* SiH2I2/Mo(111) adsorption system: rev-vdW-DF2 (remark: some starts fell apart, so it may be short-lived) shortest bond from adsorbate I to surface Mo 2.85 Å, shortest bond from adsorbate H to surface Mo 2.14 Å, I-Si bond length within the adsorbate 2.56 Å, longest Si-H bond length within the adsorbate 1.54 Å